1. gaseous Cr(CO)4(PF3)⁺, doublet, cation of: tetracarbonyl(trifluorophosphine)chromium: ωB97X-D3(BJ) (remark: a ground state's spin is unsure) widest C–Cr–P angle 178 degrees